[DD-RSH-CAM] rhombohedral Sb2Te3 (R-3m), interstitial Al (remark: this charge state isn't settled): minimum Al–Te interatomic distance in charge state +3 = 2.58 Å
[PBEsol] Mo substituting for Al at the coincidence interface of Al3Sc(111) with N-terminated WC-type TaN(0001), one solute atom per 0.87 nm², matched at 1:4 surface cells, rotated by 0°, TaN strained by -1.6% and -1.6% (remark: the same calculation in r2SCAN missed its lab check; an idealized interface, with no sites tried inside the TaN; a lower, rearranged form isn't counted; the conductor would break within itself first; the fracture surfaces are metastable): Rice-Wang embrittlement energy per solute atom, signed negative for embrittlers and positive for cohesion enhancers, solute ending up on the Al3Sc fracture surface = 0.37 eV